First-principles data

Al6N5P [P31m], C substituting for P, 1 in 6; r²SCAN; unit cell dimension a: 5.582 angstrom; cell length c: 5.126 angstrom; average distance from the dopant site to its 4 nearest neighbors: 2.017 angstrom; volumetric strain based on volume per atom: -1.392 %
B<sub>3</sub>As<sub>2</sub>Sb [I-4m2], Si<sub>As</sub> center, 1 in 10; r²SCAN; unit cell dimension a: 3.486 angstrom; cell length c: 14.86 angstrom; average distance from the dopant site to its 4 nearest neighbors: 2.061 angstrom; volumetric strain based on volume per atom: -0.558 %